First-principles data

Within DFT-r2SCAN, triclinic Rb$_2$Os$_2$O$_9$ (rubidium osmium oxide) in P1, No. 1 is found to have a volume per atom of 17.5 Å^3/atom.
Within DFT-r2SCAN, orthorhombic intermetallic Hf$_4$CuAu$_3$ in Pmm2, No. 25 is found to have a formation energy per atom of -0.36 eV/atom.